MACE-MPA-0 (machine-learned potential) predicts that monoclinic Ge1 N2 O1 Si1 in P21, no. 4 ((010) biaxial strain, ε = -1.5%) has a total energy per atom referenced to zero strain of 4.049 meV atom⁻¹ and a mean in-plane stress (negative in compression) of -3.312 GPa.

PET-OMAD-S+D3(BJ) (machine-learned potential) predicts that gamma-tellurium(IV) oxide (+2.4% [100] uniaxial strain) (remark: doubtful: it relaxed to a cell whose proportions differ from the given one's by over 8%) has a total energy per atom referenced to zero strain of 5.257 meV atom⁻¹ and a uniaxial stress σ (positive in tension) of 4.661 GPa.

LDA gives trigonal Mg1 S3 Zn2 in P3m1, no. 156 ((0001) biaxial strain, ε = +2%) a total energy per atom referenced to zero strain of 6.565 meV atom⁻¹ and a mean in-plane stress (negative in compression) of 2.783 GPa.

PET-MAD-S 1.6 (machine-learned potential) gives tetragonal Ba2 O6 Ti1 Zr1 in P4mm, no. 99 ((001) biaxial strain, ε = +3%) a total energy per atom referenced to zero strain of 23.45 meV atom⁻¹ and a mean in-plane stress (negative in compression) of 8.574 GPa.

GGA-PBEsol gives rhombohedral Al2 Ga1 In1 O6 in R3, no. 146 (-2.4% [0001] uniaxial strain) a total energy per atom referenced to zero strain of 5.137 meV atom⁻¹ and a uniaxial stress σ (positive in tension) of -6.718 GPa.

r²SCAN gives a sheet of MoO3 (-1% biaxial strain in its plane) a total energy per atom referenced to zero strain of 2.330 meV atom⁻¹ and a mean in-plane 2D stress (positive = tensile) of -1.823 N/m.

GGA-PBE gives tetragonal O9 Sn1 Sr3 Ti2 in P4/mmm, no. 123 (-2.4% [100] uniaxial strain) a total energy per atom referenced to zero strain of 6.575 meV atom⁻¹ and a uniaxial stress σ (positive in tension) of -6.867 GPa.

MACE-MPA-0 (machine-learned potential) predicts that In2SbAs in P-4m2 (-1.5% uniaxial strain along [001]) has a total energy per atom referenced to zero strain of 0.648 meV atom⁻¹ and a uniaxial stress σ (positive in tension) of -0.412 GPa.

PET-OMat-S (machine-learned potential) gives monoclinic S2 Se1 Sn4 Te1 in C2/m, no. 12 (+1% (100) biaxial strain, out-of-plane dimension fixed) a total energy per atom referenced to zero strain of 1.859 meV atom⁻¹ and a mean in-plane stress (negative in compression) of 1.044 GPa.

PET-MAD-S 1.6 (machine-learned potential) predicts that tetragonal As1 Ba1 Fe2 P1 in I4mm, no. 107 ((110) biaxial strain, ε = -1.5%) has a total energy per atom referenced to zero strain of 4.884 meV atom⁻¹ and a mean in-plane stress (negative in compression) of -2.764 GPa.

PET-OMAD-S (machine-learned potential) predicts that tetragonal Al9 Nb3 Ti4 in P4/mmm, no. 123 ((001) biaxial strain, ε = -2%) has a total energy per atom referenced to zero strain of 6.989 meV atom⁻¹ and a mean in-plane stress (negative in compression) of -3.584 GPa.

SevenNet-0 (machine-learned potential) predicts that trigonal Cu1 O2 Zn1 in P3m1, no. 156 (+2.25% shear deformation between [1-100] and [0001]) has a total energy per atom referenced to zero strain of 0.413 meV atom⁻¹ and a shearing stress (τ) of 0.494 GPa.

GGA-PBEsol predicts that monoclinic Au1 Bi2 Ni1 Sn6 in C2, no. 5 ((010) biaxial strain, ε = -1.5%) (remark: doubtful) has a total energy per atom referenced to zero strain of 4.280 meV atom⁻¹.

PET-OMat-S (machine-learned potential) predicts that LiMnS2 in R-3m (-0.75% biaxial strain in the (10-10) plane) (remark: not the ground state) has a total energy per atom referenced to zero strain of 0.310 meV atom⁻¹ and a mean in-plane stress (negative in compression) of -0.355 GPa.

SevenNet-0 (machine-learned potential) predicts that monoclinic Al8 Mo3 in C2/m, no. 12 (-1% [010] uniaxial strain) (remark: doubtful: it relaxed to a cell whose proportions differ from the given one's by over 8%) has a total energy per atom referenced to zero strain of 0.126 meV atom⁻¹ and a uniaxial stress σ (positive in tension) of -0.261 GPa.

BLYP+D3 predicts that Ga6P3As2Sb in Cm (+2% biaxial strain in the (010) plane) has a total energy per atom referenced to zero strain of 8.134 meV atom⁻¹ and a mean in-plane stress (negative in compression) of 2.655 GPa.

GGA-PBEsol gives PdHg2Zn in Pmm2 (-3% biaxial strain in the (001) plane) (remark: doubtful) a total energy per atom referenced to zero strain of 13.42 meV atom⁻¹.

PET-OMat-S (machine-learned potential) predicts that tetragonal Co3 Fe4 Pt1 in P4/mmm, no. 123 (+2% (100) biaxial strain, out-of-plane dimension fixed) has a total energy per atom referenced to zero strain of 10.45 meV atom⁻¹ and a mean in-plane stress (negative in compression) of 6.704 GPa.

GGA-PBE predicts that YLuO3 in R3c (-1.5% uniaxial strain along [11-20]) (remark: doubtful: it includes the strain energy of another functional's geometry) has a total energy per atom referenced to zero strain of 3.342 meV atom⁻¹.

CHGNet 0.3.0 (machine-learned potential) predicts that AlBP2 in Pm (+0.5% uniaxial strain along [001]) has a total energy per atom referenced to zero strain of 0.200 meV atom⁻¹ and a uniaxial stress σ (positive in tension) of 0.361 GPa.

GFN1-xTB (tight binding) gives rhombohedral Co1 Ni1 Si4 in R-3m, no. 166 (+0.5% [1-100] uniaxial strain) a total energy per atom referenced to zero strain of -0.194 meV atom⁻¹ and a uniaxial stress σ (positive in tension) of -0.060 GPa.

PET-OMat-S+D3(BJ) (machine-learned potential) predicts that Ge3Si3N8 in P-6 (+1.5% biaxial strain in the (0001) plane) has a total energy per atom referenced to zero strain of 7.099 meV atom⁻¹ and a mean in-plane stress (negative in compression) of 6.607 GPa.

GGA-PBEsol predicts that InGa2AlO6 in Cm (+0.5% biaxial strain in the (001) plane) has a total energy per atom referenced to zero strain of 0.458 meV atom⁻¹ and a mean in-plane stress (negative in compression) of 1.535 GPa.

PET-MAD-S 1.6+D3(BJ) (machine-learned potential) gives Na3LiS4 in P-3m1 (-1.2% biaxial strain in the (0001) plane) a total energy per atom referenced to zero strain of 1.639 meV atom⁻¹ and a mean in-plane stress (negative in compression) of -1.133 GPa.